First-principles data

With LDA on r²SCAN+rVV10 geometries, we obtain for a short-circuited Ir(111)/Hf0.5Zr0.5O2(111)/Ir(111) capacitor with the film in the ferroelectric Pca2_1 phase (6 cation planes thick, ordered alloy, fcc Ir strained to fit the film, abrupt single-domain model, polarization counted from cubic fluorite, with 1/2 O added for each outermost cation at its top interface) (remark: not checked against measurements) a polarisation-induced change in mean electron barrier Δφn (both interfaces, up state minus down state) of -0.17 eV and an energy difference between polarization states (up minus down) of -0.57 J m-2.
With r²SCAN+rVV10, we obtain for a shorted capacitor of polar (Pca21) Hf0.5Zr0.5O2 (001) between Cu(111) electrodes (8 cation planes thick, ordered alloy, fcc Cu strained to fit the film, abrupt single-domain model, polarization counted from cubic fluorite, polarized from bottom to top, with one O moved from the film's outermost layer into the electrode at the bottom interface, one per 79 Å², neutral cell) (remark: this method missed its lab check; the moved atom left the layer that it was put in; includes the electrode's rearranging) a total-energy change for uptake of that oxygen atom by the electrode of 0.44 eV.
With r²SCAN, we obtain for monoclinic (P21/c) Hf0.5Zr0.5O2 with Al on 6.25% of the cation sites and Ta on 6.25% of the cation sites (clamped to the polar phase's (001) plane at 0% biaxial strain, in its own lowest orientation, one quasi-random Hf14Zr14Al2Ta2O64 cell) (remark: not checked against measurements) a tr(ε^S)/3 (static, relative) of 19.7, a static relative permittivity perpendicular to the film plane, strain held fixed, long axis along the normal and twofold axis lying in the plane of 16.4, a one third of the trace of the optical dielectric tensor of 4.72, a smallest principal component of the clamped static dielectric tensor of 16.2, a middle principal static relative permittivity at fixed strain of 21.1 and a largest principal static dielectric constant at fixed strain of 21.8.
With DLPNO-CCSD(T)/CBS//B3LYP-D4 plus ωB97M-V/SMD solvation, we obtain for the reaction of SiH2F(SiH3) with H2O2 in water to give H2O and SiHF(OH)(SiH3) (1 M in pure H2O, no dissociation, no explicit solvent waters) (remark: checked against only a few measurements) a G(products) − G(reactants) at 25 °C of -449.8 kJ mol⁻¹.
Calculations on the etch reaction LiF(s) + 2 N2H4(g) → LiF(N2H4)2(g) of LiF (bulk) (space group Fm-3m) with HSE06-D3(BJ)//r²SCAN+rVV10 (remark: only r2SCAN+rVV10 has a lab check's verdict) yield an overall energy of reaction per atom etched of 1.19 eV.
With r²SCAN+rVV10, we obtain for the reaction Al-N + NH3 → Al-NH2 + H-N of one molecule with one Al-N bond in Al3O3N glass (search over bonds of this kind, lowest result) (remark: this method missed its lab check on reaction energies; a learned potential made the glass; the search is unsure in glasses with a metal; the attacked bond doesn't fully break) a reaction energy ΔE referenced to the isolated molecule and the bare glass, negative if favorable of -1.05 eV.
Calculations on CH4* on Al-terminated Ni2Al3(10-11) with RPBE//rev-vdW-DF2 (remark: the same calculation in rev-vdW-DF2 missed its lab check) yield an adsorption energy E_ads (negative = bound) of 0.05 eV.
Calculations on In at the Σ13 (31-40)[0001] symmetric tilt grain boundary in hcp Ru (one solute atom per 0.83 nm²) with RPBE (remark: only its sign in r2SCAN was checked against measurements; the host has moments that may be an artifact) yield a Rice-Wang change in work of separation per solute atom, solute at its most stable site on either fracture surface (negative if embrittling) of -1.49 eV.
Calculations on InN in the P63mc structure containing 8.9×10²⁰ sulfur impurities per cubic centimeter on 2.78% of the nitrogen lattice positions (regularly spaced neutral dopants, constrained to the pristine r2SCAN cell, no SO coupling) with TASK on r²SCAN geometries (remark: not checked against measurements) yield a cell volume times rms matrix element of the dopant potential between conduction states separated by 0.55 Å⁻¹ and lying 1.44 eV from the band edge of 38 eV Å³.
With ωB97M-V/C-PCM//B3LYP-D4, we obtain for the cleavage of the Ta–O bond by aqueous F⁻ in the TaO(OH)2-OTaO(OH)2 cluster model of Ta2O5 (no additional explicit waters, 1 M etchant, path with the incoming group binding the metal first) (remark: this method missed its lab check; the metal has fewer neighbors than in many solids, so may react far more easily than its film; the metal may hold too few waters; with so few waters the barrier may be far off; ωB97M-V's barriers on metals are below measured ones; forms with a further bridge, which can be much lower, were left out) an activation free energy at 25 °C (largest rise from the reactants or any earlier minimum) of 104.1 kJ mol⁻¹ and a log10 k (Eyring, per bond, k in s⁻¹, 25 °C, 1 M etchant) of -5.4.
Calculations on CO/NiAl(100) adlayer system with Al termination (A = 1.0 nm²) with rev-vdW-DF2 (remark: lies above a mixture of thinner and denser layers in rev-vdW-DF2) yield a work function for an areal density of 6.0 adsorbates per nm² of 5.23 eV, an average net Bader charge on each adsorbate at 6.0 nm^-2 of -2.64 e, a work function for an areal density of 8.0 adsorbates per nm² of 5.30 eV and an average net Bader charge on each adsorbate at 8.0 nm^-2 of -2.28 e.
Calculations on the gas-phase dissociative ionization e⁻ + CoCp(CO)(thf) → Co(CO)(thf) + Cp⁺ + 2 e⁻ (thf: tetrahydrofuran) with ωB97M-V//ωB97X-D3(BJ) (remark: not checked against measurements; a ground state's spin is unsure) yield a minimum energy thermochemically required for the reaction at 0 K of 11.37 eV.